First-principles data

## bare (0001) surface of α-Al2O3, surface Al atom (bonded to 3 O, and to N of the adsorbate; 0.5 Å above the adsorbate-free surface's top heavy atom) beside the adsorbed product of the step Hf(NEtMe)4 → Hf(NEtMe)3* + NEtMe*, adsorbate coverage of 0.73 per nm²
r2SCAN ΔSCF on r2SCAN+rVV10 geometries results
remark: its lab check passed, but had no case like this; its calibration, in a metal, may not carry over; the product may have lower forms
core-level Al 2p3/2 binding energy (from the vacuum level of the adsorbate-free surface, calibrated to one measured line): 77.08 eV

## a-InGaZnO4 obtained at a quenching rate of 3 K ps⁻¹, Ga atom (bonded to 4 O at 1.80 to 1.89 Å), defect-free, melt-quenched sample 8
HSE06 on r2SCAN geometries results
remark: such values missed their lab check; a learned potential made the glass; the sign means little, as η is near 1
quadrupole coupling C_Q of ⁷¹Ga: -15.4 MHz

## amorphous SiO2 with 4.1 OH/nm², reaction O-H* + Ta(NMe2)5 → O-Ta(NMe2)4* + HNMe2 (Ta(NMe2)5 = pentakis(dimethylamido)tantalum) at a full inhibitor layer of bis(dimethylamino)dimethylsilane (bound by SiMe2(NMe2)2 + H* → SiC4H12N* + C2H7N; 2.1 per nm²), 1.45 nm² surface unit cell, gas-phase pressure of 10 Pa
transition-state theory on optB88-vdW//r2SCAN+rVV10 results
remark: not checked against measurements; an unconfirmed saddle; one patch of a glass that a learned potential made; the slab has a lower form; with estimated vibrations
log10 of the net rate per site in s⁻¹, ignoring competing reactions (150 °C): -9.5
log10 of the net rate per site in s⁻¹, ignoring competing reactions (250 °C): -8.8
log10 of the net rate per site in s⁻¹, ignoring competing reactions (350 °C): -8.3

## clean Si(100)-p(2×2) surface with asymmetric dimers, surface Si atom (bonded to 3 Si, and to Cl of the adsorbate; 0.4 Å below the adsorbate-free surface's top heavy atom) beside reacted SiCl2 (split into ClSi (on Si) and Cl (on Si)), adsorbate coverage of 0.85 per nm²
r2SCAN on r2SCAN+rVV10 geometries results
remark: other products may be lower
Bader charge of Si (ground state): 0.54 e
Bader charge of Si (with the core hole, counting its charge): -0.51 e

## MoSi2-type Hf2Cu (I4/mmm), DFT-r2SCAN optimised crystal structure
LAK + Boltzmann transport with a constant mean free path results
remark: the same calculation in r2SCAN missed its lab check
apparent carrier density from the size of the mean Hall coefficient at 295 K: 1.44 ×10²² cm⁻³
Hall mobility at 295 K per nm of mean free path: 2.35 cm²/(V s)

## niobium disilicide (P6222), random distribution of Nb on the Si sublattice, 12.2 defects per 100 lattice sites, i.e. 18% of the Si sublattice
DFT (PBEsol) results
root-mean-square displacement of the atoms from their lattice sites: 0.20 Å
largest principal strain against the perfect crystal at equal volume (in any cell, uncertain by up to 2 points): 2.1 %

## initially bare Ir(111), after adsorbing 11.8 N per nm², reaction N(g) → N(surface), 0.76 nm² cell
RPBE//r2SCAN+rVV10 results
remark: r2SCAN+rVV10 missed its lab check
mean reaction energy (from zero up to this coverage): -4.11 eV

## amorphous HfO2 with 6.7 OH/nm², (dimethylamino)trimethylsilane adsorbed, 1.19 nm² surface unit cell, gas-phase pressure of 10 Pa
transition-state theory on r2SCAN+rVV10 results
remark: not checked against measurements; one patch of a glass that a learned potential made
log10 of the equilibrium fractional coverage by the intact molecule, ignoring reactions (250 °C): -5.0

## Ru (0001), bare, 2,2,6,6-tetramethyl-3,5-heptanedione (enol) adsorbed, 1.57 nm² surface unit cell, gas-phase pressure of 10 Pa
transition-state theory on rev-vdW-DF2//r2SCAN+rVV10 results
remark: this method missed its lab check on desorption
log10 of the equilibrium fractional coverage by the intact molecule, ignoring reactions (250 °C): 0.0

## amorphous In-Ga-Zn-O (In:Ga:Zn = 3:1:1), Ga atom (bonded to 4 O; 2.89 Å from the defect) at interstitial H (charge -1; as a hydroxyl; nearest metals Zn at 2.3 Å, Zn at 2.4 Å, Ga at 2.5 Å, Ga at 2.6 Å and In at 2.6 Å)
HSE06 on r2SCAN geometries results
remark: such values missed their lab check; a learned potential made the glass; it may ionize in a larger cell; metals trap two of the electrons, and in HSE06 such forms are almost never as stable as charge +1
quadrupole coupling C_Q of ⁷¹Ga: 20.7 MHz

## atomic Si adsorbed on the Ni/Si-terminated (010) facet of NiSi (structure type MnP), unreconstructed surface
DFT (r2SCAN) results
remark: not checked against measurements; its lowest form is Si on Ni's site plus Ni adatom; this ideal face wouldn't be stable in equilibrium
Vineyard attempt frequency (along [100]): 1.3 THz
magnitude of the saddle's imaginary frequency (along [100]): 2.0 THz

## SiO2 with an underlying Si3N4 layer, Si atom (bonded to 4 N at 1.68 to 1.82 Å; 0.0 Å from the defect's centre; 6.4 Å into the amorphous Si3N4 from the interface) at a Si dangling bond (backed by three N) (charge +1; 6.4 Å into the amorphous Si3N4 from the interface) in a stack
r2SCAN ΔSCF on HSE06 geometries results
remark: atoms' shifts narrowly missed their lab check; one small model of the interface; the frozen core made Si's shifts 12% too large in test molecules
core-level Si 2p binding-energy shift (relative to the same atom without the defect): 1.40 eV